Simulation summary

[PBEsol+DMFT] (100) Pt2NiZn surface [I4/mmm], 5.8 Å film: largest lasting moment of a d shell in the paramagnet = 0.698 μB, largest instantaneous moment of a d shell = 1.058 μB, mass enhancement of the quasiparticles = 2.328
[DFT (PBEsol)] ScHf3Al8 [P3m1], neutral Al vacancy (site 2 of 4), 36-atom cell, from the pure elements: formation energy = 2.07 eV
[SOGGA] Y2Ni4CuP3 [P-4m2]: density of states within about 0.4 eV of the Fermi level = 0.544 states/eV per atom
[optB88-vdW] (010) Sc2Pt4AlGe surface [Amm2], 8.8 Å film: calculated band gap = 0.00 eV